According to r2SCAN+rVV10//rev-vdW-DF2, the reaction C2H5* → C2H4* + H* on Al/Ni-terminated NiAl(110) precovered with 4.3 CN per nm² (0.94 nm² cell) (remark: not checked against measurements; the search may have missed a lower arrangement of the layer) has an energy of reaction with all species adsorbed separately of 0.03 eV.
According to optB88-vdW//rev-vdW-DF2, the RhO(CH2CHCH2)* fragmentation step giving RhO* + CH2CHCH2* on an Rh(211) slab (remark: this method puts whole depositions too far uphill) has an energy of reaction with all species adsorbed separately of -0.51 eV.
According to r2SCAN+rVV10, the (11-20) 180° domain wall in wurtzite Al0.917La0.083N (the armchair inversion boundary, one random arrangement of 240 sites) has an a-axis length of the single-domain crystal of 3.172 Å and a unit-cell edge c of a single domain of 5.089 Å.
At the DFT-r2SCAN level, an O atom (bonded to 3 In and 1 Ga; to 2 In and 1 Ga without the defect; 3.90 Å from the defect) at an O vacancy (charge 0; the missing O was bonded to 3 In; nearest metals In at 1.9 Å, In at 2.1 Å, In at 2.4 Å, Ga at 3.3 Å and Ga at 3.6 Å) in amorphous InGaZnO4 of low density (4.75 g/cm³) (remark: not checked against measurements; a learned potential made the glass; with the core hole its sign may differ) shows an initial-state O 1s core-level shift (CLS) from the mean O binding energy in the defect-free film of 0.60 eV and an initial-state chemical shift of the O 1s XPS binding energy from the same atom's defect-free value of 0.23 eV.
At the ωB97M-V//ωB97X-D3(BJ) level, the gas-phase dissociation GaMe2I⁺ → GaMeI + CH3⁺ (remark: not checked against measurements) shows an energy of dissociation at 0 K of 4.19 eV.
According to r2SCAN+rVV10, acetylacetone (enol) adsorbed on bare Si0.5Ge0.5(100), with buckled dimers (p(2×2)) (coverage 0.82 per nm², intact) (remark: one random arrangement of the alloy) has a substrate deformation energy E_def,sub of 0.54 eV, an E_def(adsorbate) of 3.03 eV, an interaction energy of the strained adsorbate and surface in the distortion/interaction analysis of -5.60 eV and an E_ads,nl (nonlocal dispersion part of the adsorption energy) of -0.39 eV.
At the ωB97M-V/SMD//B3LYP-D4 level, the aqueous reaction HCl + InCl2(PH2)(H2O) → PH3 + InCl3(H2O) (undissociated molecules at 1 mol/L in pure water, no explicit solvent) (remark: checked against only a few measurements) shows a reaction Gibbs energy Δ_rG at 25 °C of -50.0 kJ/mol and an E_el(products) − E_el(reactants) of -50.1 kJ/mol.
At the LC-ωPBE-D3(BJ)/SMD//B3LYP-D4 with no outer waters level, the aqueous conversion of [ZnCl3(H2O)]⁻ (tetrahedral, singlet) to [ZnCl3(H2O)2]⁻ (trigonal bipyramidal, singlet) (balanced by liquid water) (remark: not checked against measurements) shows a ΔG°(25 °C) of 23.7 kJ/mol.
At the scalar-relativistic r2SCAN level, a neutral Fe atom interacting with a neutral Mo atom in vacuum (lowest electronic state found, spin-unrestricted) shows a net number of unpaired spins at a separation of 1.6 Å of 2.
According to DFT-r2SCAN, Zr on Mo's site next to a vacancy of Mo in Mo (space group Im-3m) (in the lowest form on its migration path) (remark: the same calculation in PBEsol missed its lab check) has a V_rel of -0.4 Å³.
According to B2GP-PLYP-D3(BJ)//ωB97X-D3(BJ), the dissociative (e,2e) reaction of gas-phase SiF2(NiPr2) leading to neutral SiF(NiPr2) and the F⁺ ion (remark: not checked against measurements) has a thermochemical threshold at 0 K of 21.87 eV.
At the r2SCAN+rVV10 level, a shorted SrRuO3(001)/PbTiO3(001)/SrRuO3(001) MFM stack (tetragonal P4mm ferroelectric, RuO2 electrode termination) (17 cation planes thick, ending in PbO, cubic perovskite SrRuO3 strained to fit the film, abrupt single-domain model, with Ba in place of all the outermost cations at its top interface, polarized toward the top interface) (remark: the same calculation in HSE06 missed its lab check; carriers spilled into the film in r2SCAN+rVV10, so barriers and fields reflect a pinned band edge, not the interface) shows an electron barrier height for polarization directed away from the interface of 1.16 eV, an electron Schottky barrier height with polarization pointing toward the interface of -0.26 eV, a p-type SBH (polarization away from the interface) of 0.77 eV and a hole SBH at the interface on the head side of the polarization vector of 2.19 eV.